Simulation summary

monoclinic CuAgGaAlTe$_{4}$ (C2) | r2SCAN meta-GGA | ΔH$_{mix}$ relative to Cu$_{2}$GaAlTe$_{4}$ (I-42m) and Ag$_{2}$GaAlTe$_{4}$ (I-42m) 3.554 meV/atom